DFT results

| Formula | Space group | Case | Theory | Remark | Surface energy σ [J/m^2] |
|---|---|---|---|---|---|
| Sc2Si3(1 0 0) | Fdd2 | 9.0 Å film | PBEsol | - | 1.34 |
| ordered Mg0.5Cd0.25Hg0.25Te(11-20) | P3m1 | 4.6 Å film | r²SCAN | - | 0.24 |
| ordered Cd0.2Zn0.8Te(0 1 0) | Cm | 6.5 Å film | r2SCAN+D4 | - | 0.41 |
| As2Cs2Ga2O(1 1 0) | C2/m | 3.8 Å film | HISS+SOC | doubtful: it includes the strain energy of another functional's geometry | 0.25 |